DFT results

Within r²SCAN, CsMnCrSe2 (Cccm) is found to have a formation energy of -1.01 eV/atom.
Within r²SCAN+rVV10, Cs2Pt3S4 (No. 194) is found to have a formation energy of -0.86 eV/atom.
Within GGA-PBE, KLaSe4 (No. 125) is found to have a magnetic moment of 0.00 μB/atom.
Cl6CsNiW (No. 187) was studied in r²SCAN+U+rVV10, where its formation energy equals -1.32 eV/atom.
Ho2NiPt7 (No. 25) was studied in r²SCAN (remark: 4f moments left out), where its magnetic moment equals 0.16 μB/atom.
CuO3Rb3 (No. 176) was studied in r²SCAN, where its formation energy equals -1.13 eV/atom.
AsBiO6Pb2 (No. 36) was studied in HSE, where its calculated least direct gap equals 3.89 eV.
TlInS2 (I-42d) was studied in HSE06 with spin-orbit coupling, where its excess of the least direct gap over the band gap by HSE06 with spin-orbit coupling equals 0.27 eV and its narrowing of HSE06's band gap by spin-orbit coupling equals 0.25 eV.